Computed values

GGA-PBEsol predicts that Sc2O3 (C2/m) (keeping the In2O3 lattice) has a nearest-neighbor distance averaged over all atoms of 2.077 Å and an average Sc-site bond length (first coordination sphere) of 2.153 Å.
rev-vdW-DF2 gives MgGe2TiTe5 (P3m1) (shear strain of +1.5% between the [1-100] and [0001] directions) a nearest-neighbor distance averaged over all atoms of 2.808 Å, a smallest first-neighbour distance of germanium of 2.825 Å and a distance from Ge to its farthest first-shell neighbor of 3.193 Å.
GGA-PBE predicts that GaAlSb2 (Cm) (shear strain of +6.75% between the [100] and [010] directions) has a nearest-neighbor distance averaged over all atoms of 2.676 Å, a smallest first-neighbour distance of aluminum of 2.676 Å and a distance from Al to its farthest first-shell neighbor of 2.707 Å.